Computed values

wurtzite AlN with B on 16.7% of the cation sites, (0001) film at +1% biaxial strain, one quasi-random Al40B8N48 cell by r²SCAN+rVV10 => cell volume normalized per cation site 19.37 Å^3, axial ratio 1.579, ⟨u⟩ 0.3835, in-plane film stress, averaged over the two in-plane directions (tensile > 0) 4.9 GPa
wurtzite-type ZnO, (0001) epitaxial film, biaxial strain of +2%, spatially uniform P reversal passing through hexagonal BN-like layers by r²SCAN+rVV10 => volume per cation at the transition state 21.93 Å^3, c/a ratio at the saddle point 1.422, calculated bandgap (at the transition state) 1.46 eV
m-HfO₂ (P21/c), epitaxially strained to the (111) plane of the polar phase at +3% biaxial strain, in its own lowest-energy orientation by r²SCAN+rVV10 => cell volume normalized per cation site 33.58 Å^3, in-plane film stress, averaged over the two in-plane directions (tensile > 0) 0.6 GPa
Zn/Mo co-substituted wurtzite AlN with cation-site fractions of 6.25% Zn and 2.08% Mo, 0 GPa, Al₄₄Zn₃MoN₄₈ quasirandom supercell, single configuration by r²SCAN+rVV10 => cell volume normalized per cation site 21.07 Å^3, axial ratio 1.599, ⟨u⟩ 0.3826